Calculated properties

formula & case & theory & remark & transition-state energy (relative to the separated reactants) [eV] \\
\hline
O-Co(C5H5)*-modified a-HfO2 (6.7 OH per square nanometre), the chemisorbed product of O-H* + CoCp2 → O-Co(C5H5)* + CpH & reaction Co(C5H5)* + H2 → CoH* + CpH, surface cell area 1.19 nm² & ωB97M-V//r2SCAN+rVV10 & not checked against measurements; a spin crossing wasn't calculated; its electronic state is in doubt; one patch of a glass that a learned potential made; the precursor's own reaction is doubtful; the reference surface relaxed to a lower form & 1.71 \\